Hf3NbB8 in P6/mmm by RPBE (remark: doubtful: it includes the strain energy of another functional's geometry) => enthalpy of mixing ΔH_mix from the P6/mmm end members HfB₂ and NbB₂ 1.83 meV per atom